Computed values

DFT-HSE06 run on gallium nitride, Fe(Ga)–As(N) complex, charge +1, spin 2, about C3v symmetry, nucleus: Ga with 4 N at 1.92 to 1.98 Å, 2.85 Å from the atom with the most spin, mean of 3 alike (remark: may be spin-contaminated; the isotropic part lacks core polarization) finished: isotropic hf interaction constant a of ⁶⁹Ga = 6.00 MHz, dipolar hyperfine coupling T(⁶⁹Ga) (A∥ = A_iso + 2T) = 0.77 MHz